Task: estimate the optB88-vdW//rev-vdW-DF2 result for CH3NC* on Al/Ir-terminated IrAl(110) (remark: the same calculation in rev-vdW-DF2 missed its lab check).
Answer: reaction energy to form it from the gases CH4, NH3 and H2 2.11 eV

Q: What does r²SCAN on r²SCAN+rVV10 geometries give for an isolated slab of 8 cation layers cleaved from bulk α-Al2O3 (corundum, R-3c) along the (0001) plane (indexed using lattice constants 4.8 × 4.8 × 13.0 Å, uncoated, variable-cell relaxation in plane, as-cut area basis) (remark: not checked against measurements)?
A: The surface energy γ (mean of both faces) is 1.87 J/m^2, the energy relative to the bulk α (corundum, R-3c) phase is 285.0 meV per cation and the magnitude of the vacuum-level step across the film is 0.00 eV.

Task: estimate the r²SCAN+rVV10 result for the reaction [C5H7O2]* + MoCl5 → Cl* + [C5H7O2]MoCl4* at a full inhibitor layer of acetylacetone (enol) (bound by Hacac + OH* → C5H7O2* + H2O; 3.1 per nm²) on a-Ta2O5 with an OH site density of 4.7 sites/nm² (surface cell area 1.27 nm²) (remark: an unconfirmed saddle; one patch of a glass that a learned potential made; the slab has a lower form).
Answer: Bader partial charge on the reacting Ta atom in the transition-state structure 3.01 e, Bader partial charge on the reacting O atom in the transition-state structure -1.24 e, Bader partial charge on the reacting Mo atom in the transition-state structure 2.04 e and Bader partial charge on the reacting Cl atom in the transition-state structure -0.49 e

Task: estimate the B2GP-PLYP-D3(BJ)//ωB97X-D3(BJ) result for F atom loss from gaseous MoFCl4 to form MoCl4 (remark: not checked against measurements).
Answer: D_0 3.38 eV

Task: estimate the r²SCAN on HSE06 geometries result for an Ir_Si center in α-quartz silicon dioxide (charge +2, spin 1/2, about C2 symmetry, nucleus: O with 1 Si at 1.74 Å and 1 Ir at 1.77 Å, 1.77 Å from the atom with the most spin, mean of 2 alike).
Answer: eQV_zz/h at the ¹⁷O nucleus -6.76 MHz and integrated spin magnetization in the atom's Voronoi volume 0.116 electrons

Q: What does r²SCAN+rVV10 give for orthorhombic Pca2_1 HfO2:La (6.25% of cation sites) with compensating vacancies on 1.56% and additional uncompensated vacancies on 3.12% of the O sites (unstressed, disorder represented by a single Hf30La2O61 quasirandom cell)?
A: The effective coordination number around La is 6.1, the average length of bonds to La is 2.411 Å, the effective coordination number around Hf is 6.5, the average length of bonds to Hf is 2.129 Å, the effective coordination number around O is 3.3 and the average length of bonds to O is 2.133 Å.

Q: What does rev-vdW-DF2 give for the band of the scissor of NH2 bonded to Ga (the 3rd highest in wavenumber of 4 such; 2 modes per cell) on GaN(0001) surface with 75% of the surface Ga sites terminated by NH2 and 25% by NH3 (1.0 nm² surface cell) (remark: not checked against measurements; the slab has an unscreened polarization field)?
A: The IR intensity per cell from the dynamic dipole normal to the surface is 0.0 km/mol.

Task: estimate the scalar-relativistic MP2 result for an isolated pair of neutral Nb and Ba atoms (lowest electronic state found, spin-unrestricted) (remark: unlike r2SCAN's).
Answer: number of excess majority-spin electrons at a distance of 2.2 Å 1

Task: estimate the transition-state theory on optB88-vdW//r²SCAN+rVV10 result for the reaction C3H9Si* + H2O → C3H10OSi + H* at a full inhibitor layer of (dimethylamino)trimethylsilane (bound by SiMe3(NMe2) + H* → SiC3H9* + C2H7N; 2.5 per nm²) on a-HfO2 with an OH site density of 6.7 sites/nm² (in-plane cell area 1.19 nm², pressure of the gas 10 Pa) (remark: r2SCAN+rVV10 missed its lab check on layers' densities and losses; a higher saddle may lie on the way; one patch of a glass that a learned potential made; with estimated vibrations).
Answer: common logarithm of the forward reaction rate coefficient (per second, from the adsorbed state) at 250 °C -4.1

Task: estimate the r²SCAN+rVV10//rev-vdW-DF2 result for the formation of CH2* and NH* from CH2NH* on (021)-oriented C49-TiSi2 with silicon termination (axis convention a < c < b) (remark: the same calculation in rev-vdW-DF2 missed its lab check; the surface itself rearranges).
Answer: activation energy from the adsorbed reactant 0.86 eV

Q: What does r²SCAN-D4/SMD//B3LYP-D4 give for Si-Ge bond breaking by HF2⁻(aq) in SiGe modeled as a Si(SiH3)2(OH)-GeH3 cluster (explicit solvation by 3 further H2O, 1 mol dm⁻³ etchant, by an associative mechanism) (remark: this method missed its lab check; in ωB97M-V/SMD it lies below a neighboring minimum, so is no barrier from that side)?
A: The ΔG‡ for H transfer via TS3 measured from the separated reactants at 25 °C is 31.1 kJ/mol.

Task: estimate the harmonic transition-state theory on RPBE//rev-vdW-DF2 result for decomposition of adsorbed CH3CC to adsorbed CH3C and adsorbed atomic carbon on the Rh(111) surface.
Answer: log10 of the forward rate coefficient in s⁻¹ at 200 °C 5.1, log10 of the forward rate coefficient in s⁻¹ at 300 °C 6.4, log10 of the forward rate coefficient in s⁻¹ at 400 °C 7.3 and log10 of the reverse reaction rate per site in s⁻¹ at unit coverages and 300 °C 1.8

Q: What does r²SCAN+rVV10 give for a free-standing (100) film of 6 cation layers cut from polar orthorhombic (Pca21) Hf0.5Zr0.5O2 (polar axis c, Hf and Zr in alternate planes, with 2 HCl taken up on each face per 26 Å² cell) (remark: the same calculation in HSE06 missed its lab check; sensitive to the arrangement of H; the k-mesh can miss a band edge)?
A: The ionization energy (IE) from the bulk VBM at the face with positive polarization charge is 8.69 eV and the ionisation energy I from bulk Ev at the surface with negative bound charge is 8.93 eV.

Task: estimate the one-shot HSE06 on r²SCAN+rVV10 orbitals and geometries result for a free-standing (100) film of 6 cation layers cut from polar orthorhombic (Pca21) ZrO2 (polar axis c, 1×2 cell, bare, doped with 2 Al for Zr and 1 O vacancy per 51 Å² cell, dopants in the second cation layer) (remark: not checked against measurements; the doped film is only metastable; the k-mesh can miss a band edge).
Answer: ionization energy of the surface near the dopants 8.19 eV, far-side ionization potential (IP) 8.29 eV, E_vac − E_CBM at the surface near the dopants 3.03 eV, surface electron affinity on the side of the slab furthest from the dopant atoms 3.13 eV and calculated energy gap (counting any surface states) 5.16 eV

Q: What does RPBE-D3//r²SCAN+rVV10 give for HCOOH adsorbed on hydroxylated anatase TiO2(001), with 4.7 terminal OH per nm² (coverage 0.78 per nm², intact) (remark: not checked against measurements; the real surface's reconstruction is left out)?
A: The ΔE_ads (negative means binding) is -0.69 eV.

Q: What does RPBE//rev-vdW-DF2 give for atomic Sc adsorbed on Sc/Si-terminated ScSi(010) (axes c < a < b) (remark: the same calculation in rev-vdW-DF2 missed its lab check; the program warned about an electronic state)?
A: The formation energy with respect to Sc(s) is 1.39 eV.

Q: What does PBE0-D3(BJ) on r²SCAN+rVV10 geometries give for one triplet O2 molecule in vitreous Si2N2O (guest in the most stable position of one cell, its centre 2.31 Å from the nearest atom of the empty glass, nearest guest–host pair O–O at 2.48 Å) (remark: not checked against measurements; a learned potential made the glass; the search can miss sites where the gas takes an electron or reacts)?
A: The insertion energy (from the gas phase, negative when bound) is 0.64 eV.

Task: estimate the rev-vdW-DF2//r²SCAN+rVV10 result for the reaction Mo(MeCp)(CO)2(NO) → O* + C8H7MoNO2* (Mo(MeCp)(CO)2(NO) = dicarbonyl(methylcyclopentadienyl)(nitrosyl)molybdenum) at a full inhibitor layer of acetic acid (bound by AcOH → C2H3O* + O* + ½ H2; 3.9 per nm²), less one molecule per cell, on bare Mo(110) (1.54 nm² cell) (remark: not checked against measurements; an unconfirmed saddle).
Answer: ETS relative to the separated reactants -3.66 eV and inhibitor-induced shift in transition-state energy (inhibited minus uninhibited surface, each at its best site) 2.49 eV

Q: What does r²SCAN+rVV10 with HSE06 band edges give for Ta on In's site in In3AlAs4 in P-43m (an ordered alloy)?
A: The zero-phonon line energy E_ZPL for capture of an electron by the defect with charge +2 is 0.65 eV, the relaxation energy for electron capture in charge state +2 is 0.09 eV and the free-to-bound emission linewidth at 300 K (electron capture in charge state +2) is 0.16 eV.

Q: What does r²SCAN molecular dynamics give for a primary Si recoil in silicon in Fd-3m (144-atom simulation box at 0 K, one trajectory at recoil energy 27.1 eV, 4 bonded Si neighbours, knock-on along [-0.04 -0.73 1] at 35° to the direction towards one of them, Si atom 3.8 Å forward along the recoil axis and 0.6 Å off it)?
A: The instantaneous KE of the primary recoil (t = 37.71 fs) is 3.77 eV, the instantaneous KE of the primary recoil (t = 54.8 fs) is 2.04 eV and the instantaneous KE of the primary recoil (t = 84.35 fs) is 1.07 eV.

Task: estimate the rev-vdW-DF2 result for Ni(CO)4* dissociation to Ni(CO)3* + CO* on Si-precovered NiSi(111) (Ni/Si termination, 5.2 Si adatoms nm⁻²) (supercell area of 1.16 nm²) (remark: this method missed its lab check on clean surfaces' barriers; the barrier may be far too high, as the top wasn't joined to the reactant; no saddle, as the path falls straight to the products).
Answer: proposed-path E_max relative to infinitely separated product adsorbates 1.20 eV and E_max(proposed path) − E(gas-phase reactant) -0.18 eV

Q: What does PW6B95-D3(BJ)//ωB97X-D3(BJ) give for the gas-phase oxidative addition Ir(acac)(cod) + HI → IrH(acac)(cod)I (acac: acetylacetonate, cod: 1,5-cyclooctadiene) (remark: the same calculation in ωB97M-V missed its lab check on transition metals' reaction enthalpies)?
A: The 298 K reaction enthalpy is -82.5 kJ/mol.

Task: estimate the r²SCAN+rVV10 result for Gd-doped polar orthorhombic Hf0.5Zr0.5O2 (Pca2₁) with Gd on 6.25% of cation sites and charge-compensating vacancies on 1.56% of O sites (-1% biaxially strained (111) film, disorder represented by a single Hf15Zr15Gd2O63 SQS, concerted polarization flip along the tetragonal pathway) (remark: the tetragonal structure is distorted; 4f levels left out).
Answer: volume per cation site (TS) 33.81 Å3 and calculated energy gap (at the transition state) 4.16 eV

Task: estimate the HSE06 result for a Cr_i center in rhombohedral aluminum trifluoride.
Answer: dNN(Cr–F) at q = +2 1.98 Å and dNN(Cr–F) at q = +1 2.17 Å

Q: What does HSE06 give for an O atom (bonded to 2 Si at 1.63 to 1.65 Å with an angle of 132°; 3.1 Å from the defect's centre; 1.4 Å into the amorphous SiO2 from the interface) at a Si dangling bond (backed by three Si, a centre of the Pb family) (charge 0; spin moment 1 μB; 0.9 Å into the Si from the interface) in a stack of SiO2 on Si(001) under 1.5% biaxial tension (remark: one small model of the interface)?
A: The ground-state intrinsic atomic orbital (IAO) charge on the oxygen atom is -0.91 e.

Q: What does r2SCAN give for O vacancy in the vicinity of the a-InGaZn4O7/a-Al2O3 interface (at a depth of 6.4 Å in amorphous InGaZn4O7 from interface 1) (remark: one site in one model; a metastable level in HSE06; the glass itself may hold the carrier; the same calculation in HSE06 missed its lab check)?
A: The thermodynamic charge-state transition energy (+1/0) measured from the valence band top of amorphous InGaZn4O7 is 0.97 eV.

Task: estimate the LAK on r²SCAN geometries result for an In atom (bonded to 5 O at 2.07 to 2.22 Å) in amorphous-phase InGaZnO4 (defect-free, melt-quenched sample 4) (remark: such values missed their lab check, which had only other elements; a learned potential made the glass; the sign means little, as η is near 1).
Answer: ¹¹⁵In C_Q 247 MHz

Q: What does r2SCAN give for a Zn atom (neighbours O at 1.94, 1.94 and 1.98 Å; H at 1.62 Å; nearest metal Zn at 2.88 Å; 1.62 Å from the defect) at interstitial H (charge -1; as H on metal; nearest metals Zn at 1.6 Å, Ga at 1.9 Å, Zn at 2.3 Å, Ga at 2.8 Å and Ga at 3.0 Å) in amorphous In-Ga-Zn-O (In:Ga:Zn = 2:3:1) (remark: such values missed their lab check; a learned potential made the glass; usually not the lowest form at this charge; the sign means little, as η is near 1)?
A: The ⁶⁷Zn NQCC (C_Q) is -7.8 MHz and the ηQ is 0.99.

Task: estimate the B2GP-PLYP-D3(BJ)//ωB97X-D3(BJ) result for the gas-phase dissociation Co(iPr-amd) → Co + iPr-amd (iPr-amd: N,N'-diisopropylacetamidinato) (remark: not checked against measurements; spin-contaminated; an electronic state is unsure).
Answer: D_0 2.66 eV

Q: What does ωB97M-V without VV10//ωB97X-D3(BJ) give for gaseous Ir(O)H (name: hydridooxoiridium) (remark: not checked against measurements)?
A: The mean static electronic polarizability ⟨α⟩ is 6.70 Å3.

Task: estimate the r²SCAN on r²SCAN+rVV10 geometries result for intact adsorbed ZrI4 on bare Cu(111) surface (adsorbed at an areal density of 1.14/nm²).
Answer: surface work function in the presence of the adsorbate 4.36 eV

Q: What does ωB97M-V//ωB97X-D3(BJ) give for the gas-phase dissociative ionization e⁻ + SbH2(NHMe) → SbH(NHMe) + H⁺ + 2 e⁻ (remark: not checked against measurements)?
A: The thermochemical onset at 0 K is 16.13 eV.